Calculated properties

titanium cadmium aluminum carbide Ti$_7$Cd$_2$Al$_2$C$_4$ (space group P-3m1) | r2SCAN+rVV10 | density 5.24 g/cm3 | energy above the lowest-energy combination of other phases -1 meV atom⁻¹ | cohesion energy 5.78 eV atom⁻¹ | DOS at the Fermi level 0.34 per eV per atom
In$_8$ZrRu(BO$_3$)$_{10}$ (space group P1) | r2SCAN | density 5.42 g/cm3 | energy above the lowest-energy combination of other phases 43 meV atom⁻¹ | cohesion energy 5.87 eV atom⁻¹
scandium niobium lead carbide Sc$_4$Nb$_4$PbC$_6$ (space group P2/m) | r2SCAN | density 6.14 g/cm3 | energy above the lowest-energy combination of other phases 78 meV atom⁻¹ | cohesion energy 6.70 eV atom⁻¹ | DOS at the Fermi level 0.25 per eV per atom
K$_{15}$N$_{16}$O$_{16}$ClF$_{32}$ (space group P1) | r2SCANh | density 2.24 g/cm3 | energy above the lowest-energy combination of other phases 17 meV atom⁻¹